First-principles data

Calculations on C on B's site next to a vacancy of B in BN (F-43m) (charge 0, spin 1, about Cs symmetry, nucleus: B with 4 N at 1.51 to 1.58 Å, 1.51 Å from the atom with the most spin) with HSE06 hybrid DFT (remark: in a test radical the isotropic part was over 25% off the all-electron value) yield a principal ¹¹B hyperfine coupling constant of smallest magnitude of -6.25 MHz, a ¹¹B principal hyperfine component A2 (intermediate in magnitude) of -9.35 MHz, a ¹¹B hyperfine tensor eigenvalue of largest magnitude of -10.1 MHz and a core spin-polarisation contribution to the ¹¹B Fermi contact term of 0.93 MHz.